First-principles data

r²SCAN gives Ba[BO(OH)₂]₂ (C2/m) a volume of 10.9 Å³ per atom.